Au1 O1 Sc2 Ti1 [No. 123]
functional: r2SCAN
electron occupation of the 2p subshell per oxygen atom: 4.9
occupied O 2p band center relative to the Fermi level: -7.27 eV

Ni3 Rh1 Ti3 [No. 176]
functional: r2SCAN
electron occupation of the 3d subshell per titanium atom: 2.9
occupied Ti 3d band center relative to the Fermi level: -2.42 eV
electron occupation of the 3d subshell per nickel atom: 8.8
occupied Ni 3d band center relative to the Fermi level: -2.56 eV
electron occupation of the 4d subshell per rhodium atom: 8.3
occupied Rh 4d band center relative to the Fermi level: -3.31 eV